Calculated properties

Ga3AlSb3N (space group Pmm2) by r2SCAN meta-GGA → ΔE_f -0.1 eV per atom
Hg3SnSeTe3 (space group P4/mmm, tetragonal) by PET-OMAD-S (machine-learned potential) → ΔE_f -0.1 eV per atom
Zr4In2BO (space group P-3m1) by MACE-MPA-0 (machine-learned potential) → ΔE_f -0.9 eV per atom
Pb2GeSi9 (space group P3m1) by rev-vdW-DF2 → ΔE_f 0.3 eV per atom